DFT results

amorphous In-Ga-Zn oxide (In:Ga:Zn = 2:1:1), O atom (bonded to 4 In; 2.96 Å from the defect) at interstitial H (charge -1; as a hydroxyl; nearest metals Ga at 2.4 Å, In at 2.7 Å, In at 2.7 Å, In at 2.8 Å and In at 2.8 Å) by HSE06 on r2SCAN geometries (remark: such values missed their lab check; a learned potential made the glass; metals trap two of the electrons, and in HSE06 such forms are almost never as stable as charge +1) => ¹⁷O quadrupolar coupling constant C_Q 2.28 MHz
amorphous ternary oxide containing indium and zinc in a mole ratio of 1 to 2, O atom (bonded to 1 In and 3 Zn; 3.92 Å from the defect) at interstitial H (charge +1; as a hydroxyl; nearest metals Zn at 2.5 Å, Zn at 2.5 Å, In at 2.7 Å, In at 2.9 Å and Zn at 3.1 Å) by r2SCAN meta-GGA (remark: not checked against measurements; a learned potential made the glass; includes a lasting rearrangement of the glass; without the cell's charged background, about 0.2 eV higher per unit of positive charge; with the core hole its sign may differ) => O 1s XPS binding energy shift (initial-state approximation) referenced to the mean of all O sites in the defect-free film 0.20 eV, initial-state ΔBE(O 1s) vs. the same atom without the defect 0.13 eV
hydroxylated monoclinic ZrO2(-111), with 4.5 bridging OH per nm², reaction O-H* + Zr(NMe2)4 → O-Zr(NMe2)3* + HNMe2 (Zr(NMe2)4 = tetrakis(dimethylamido)zirconium) at a full inhibitor layer of (dimethylamino)trimethylsilane (bound by SiMe3(NMe2) + H* → SiC3H9* + C2H7N; 3.0 per nm²), less one molecule per cell,, 1.33 nm² cell, gas at 10 Pa by transition-state theory on rev-vdW-DF2//r2SCAN+rVV10 (remark: not checked against measurements; a higher saddle may lie on the way; an unconfirmed saddle; with estimated vibrations) => activation energy of the reaction from the adsorbed state, from the local Arrhenius slope at 250 °C 0.51 eV, lg(k/s⁻¹) for the reaction starting from the adsorbed state, 250 °C 8.2, log10(k_rev/s⁻¹) at 250 °C 4.1, log10 of the reactive sticking probability at 250 °C -8.9
amorphous oxide with a metal composition of In:Ga:Zn = 1:1:4, O vacancy holding two H (charge +1; as two H on metals; the missing O was bonded to 2 In and 2 Zn; nearest metals Zn at 2.0 Å, In at 2.0 Å, Zn at 2.2 Å, In at 2.9 Å and Ga at 3.0 Å) by LAK on r2SCAN geometries (remark: not checked against measurements; a learned potential made the glass; the structure isn't a minimum in HSE06; this form is never the stable one in HSE06) => standard deviation of the full EPR spectrum due to In, Ga and H hyperfine splittings 16.7 mT, residual In, Ga and H hyperfine-induced ESR width without the dominant nucleus (SD of the full spectrum about its centre) 10.7 mT, participation ratio P of the spin distribution (~160-atom cell, whole cell = 1) 0.050
wurtzite ZnO [P6_3mc, no. 186], substitutional Mg on the Zn site neighboring a vacant Zn site, charge -1, spin 1/2, about Cs symmetry, nucleus: Zn with 4 O at 1.92 to 2.01 Å, 2.01 Å from the atom with the most spin by DD-PBE0 on HSE06 geometries (remark: the isotropic part lacks core polarization) => isotropic hyperfine coupling constant of ⁶⁷Zn -17.5 MHz, ⁶⁷Zn anisotropic hyperfine constant b (A∥ = a + 2b) 2.27 MHz
m-HfO2, H interstitial defect, charge -1 by r2SCAN meta-GGA => avg. Bader charge (2 Hf sites, 2.0 Å from defect center) 2.58 e, Bader charge on a single O atom at 2.1 Å from the defect centre -1.28 e, q_Bader(O) at 2.2 Å from the defect centre (mean of 2 atoms, lower-valued of 2 distinct sets there) -1.34 e, Bader charge on a single O atom at 2.2 Å from the defect centre, the higher of 2 distinct values there -1.28 e, Bader charge on a single Hf atom at 2.5 Å from the defect centre 2.64 e, Bader charge on a single O atom at 2.6 Å from the defect centre -1.30 e
AlMe3 adsorbed on bare tetragonal SrTiO3(001), SrO-ended, coverage 0.83 per nm², intact by RPBE-D3//r2SCAN+rVV10 (remark: not checked against measurements; the real surface's reconstruction is left out; counts from the monomer, though the vapour can be largely dimers) => binding energy to the surface (negative if bound) -2.92 eV
ionizing electron–In(NCO)3 collision producing In(NCO)2 + NCO⁺ + 2e in the gas phase by PBE0-D3(BJ)//ωB97X-D3(BJ) (remark: not checked against measurements) => 0 K thermochemical limit for the reaction 15.16 eV
amorphous InGaZnO4 of low density (4.75 g/cm³), O atom (bonded to 1 In, 1 Ga and 1 Zn at 1.84 to 2.08 Å), defect-free, quenched sample 7 by LAK on r2SCAN geometries (remark: such values missed their lab check; a learned potential made the glass) => ¹⁷O quadrupolar coupling constant C_Q 5.10 MHz
short-circuited RuO2(101)/wz-ZnO(0001)/RuO2(101) heterostructure with each electrode terminated by its O plane, 8 cation planes thick, rutile RuO2 strained to fit the film, abrupt single-domain model, at the interface that the polarization points away from by r2SCAN+rVV10 (remark: not checked against measurements) => 2D density of Zn(film)···Ru(electrode) close contacts 8.3 per nm², d_min(Zn_film–Ru_electrode) 3.07 Å, average Zn(film)–Ru(electrode) contact distance 3.12 Å
adsorbed AlH3(N(CH3)3) on Ni(111) by detailed balance with unit sticking on r2SCAN+rVV10//rev-vdW-DF2 (remark: the same calculation in rev-vdW-DF2 missed its lab check on binding energies) => desorption rate constant at 200 °C, log10(k/s⁻¹) -17.0, desorption rate constant at 300 °C, log10(k/s⁻¹) -11.1, desorption rate constant at 400 °C, log10(k/s⁻¹) -7.0
BH3 on the bare TiN(100) surface, coverage 0.86 per nm², intact by rev-vdW-DF2 (remark: the same calculation in r2SCAN+rVV10 missed its lab check) => Ead referenced to 0.5 B2H6 -1.33 eV
diamond cubic Si [Fd-3m, no. 227], Pd substitutional, net spin 1 μB at charge +1 and 0 μB at charge 0 by r2SCAN meta-GGA (remark: the spin is unsure; such values missed their lab check) => Franck–Condon shift dFC in charge state +1, from the geometry of charge state 0 0.11 eV, electron–phonon coupling strength (Huang–Rhys factor) in charge state +1, from the geometry of charge state 0 8.9, effective vibrational energy ħΩ of the charge +1 state along the +1/0 configuration coordinate 12 meV, Franck–Condon shift dFC in charge state 0, from the geometry of charge state +1 0.17 eV, electron–phonon coupling strength (Huang–Rhys factor) in charge state 0, from the geometry of charge state +1 11, effective vibrational energy ħΩ of the charge 0 state along the +1/0 configuration coordinate 15 meV
the gas-phase reaction Al(CH3CH(CH2)CH3)2(EtCp) → Al(EtCp) + CH3CH(CH3)CH2CH2CH(CH3)CH3 by rev-vdW-DF2//PBE0-D3(BJ) (remark: not checked against measurements) => ΔH_298K of reaction 21.3 kJ/mol
aqueous half-reaction [RuF2(OH)3(H2O)]⁻ + H⁺ + e⁻ ⇌ [RuF2(OH)2(H2O)2]⁻ by LC-ωPBE-D3(BJ)/SMD//B3LYP-D4 with no outer waters (remark: the same calculation in ωB97M-V/SMD missed its lab check; the method's mean absolute error on like measurements is 0.44 V) => standard reduction potential on the SHE scale 0.34 V
amorphous ternary oxide containing indium and gallium in a mole ratio of 3 to 1, metal with a share of the trapped electrons at an O vacancy (charge 0) by r2SCAN meta-GGA (remark: such values missed their lab check; a learned potential made the glass; some sites may ionize in a larger cell) => mean abs(C_Q) of ⁷¹Ga for 9 sites with Ga as that atom 16.1 MHz, smallest magnitude of the ⁷¹Ga quadrupole coupling constant C_Q over 9 sites where the metal is Ga 10.4 MHz, greatest absolute value of e²qQ/h (C_Q) for ⁷¹Ga among 9 such sites occupied by gallium 21.6 MHz, standard deviation (1σ) of the magnitude of the ⁷¹Ga quadrupolar coupling constant C_Q over 9 sites where that atom is Ga 4.2 MHz